According to HSE06+D3(BJ), Pd5SnSe2 (I4/mmm) has an electronic DOS in a window of about ±0.2 eV centered on the Fermi energy of 0.329 states/eV per atom.
According to DFT (r2SCAN), CuPtSb (F-43m) has a lattice parameter a of 6.094 Å, a calculated density of 11.17 g/cc, an average nearest-neighbor distance of 2.639 Å and a shortest interatomic distance of 2.639 Å.
According to BEEF-vdW, the chromium tungsten nitride CrWN₂ (R3m) (remark: not the ground state) has a net magnetization of 0.64 Bohr magnetons per atom.
According to DFT (LDA), a neutral interstitial fluorine atom (Fᵢ) in gallium aluminum nitride Ga₅AlN₆ (C222) (24 atoms per supercell) has a calculated largest energy gap near the Fermi level of 2.293 eV and a calculated occupied-unoccupied gap of 0.000 eV.
According to SCAN+rVV10, a neutral potassium vacancy defect (VK) (12-fold site) in Ruddlesden-Popper K₃Cu₂F₇ (24 atoms per supercell) has an electronic DOS in a window of about ±0.4 eV centered on the Fermi energy of 0.113 states/eV per atom, an electron spin polarization in an energy window around EF of -98.97 %, a total spin magnetic moment of the cell of 5 μB and a highest spin moment of any atom of 0.935 μB.
At the DFT (r2SCAN) level, intermetallic Hf₂MoPd (P4/mmm) shows a volume of 18.1 Å³/atom.
According to PET-OMat-S (machine-learned potential), the hafnium nickel selenide Hf₆NiSe₂ (P6̄2m) has an E_form of -0.57 eV atom⁻¹.
At the PET-MAD-S 1.6 (machine-learned potential) level, intermetallic HfZrAg (P4/mmm) shows a G_VRH of 44.85 GPa, a Young's modulus (Voigt–Reuss–Hill average) of 117.1 GPa, a single-crystal elastic constant C11 of 143.3 GPa, a single-crystal elastic constant C12 of 61.13 GPa, a single-crystal elastic constant C13 of 90.18 GPa and a single-crystal elastic constant C33 of 136.4 GPa.
At the r2SCAN+D3(BJ) level, the magnesium zinc cadmium telluride Mg₄ZnCd₃Te₈ (C2) (remark: doubtful: it includes the strain energy of another functional's geometry) shows a mixing energy relative to MgZnTe₂ and MgCdTe₂ in the I4̄2d structure of 3.212 meV atom⁻¹.
According to DFT (r2SCAN), cadmium incorporated on the gallium sublattice (CdGa) (site 2 of 3) in intermetallic Mg₂NiGa₈ (Cmmm) (1 in every 24 substituted) has a lattice parameter a of 5.872 Å, a lattice parameter b of 5.838 Å, a unit cell dimension c of 10.87 Å, a ⟨d⟩ from the doped site to its 12 NNs of 2.953 Å and a volume change per atom of 0.929 %.
At the DFT (r2SCAN) level, intermetallic LaMn₄Al₈ (C2/m) (remark: not the ground state) shows a lattice parameter a of 10.40 Å, a lattice parameter b of 8.987 Å and a unit cell dimension c of 5.229 Å.
According to HSE03, the (110) surface of MnRhNiGa (F-43m) (4.2 Å film) has a workfunction of 4.35 eV.